IrAsTe (space group Pca2₁, no. 29)
functional: DFT (r2SCAN)
average electron effective mass: 0.79 m₀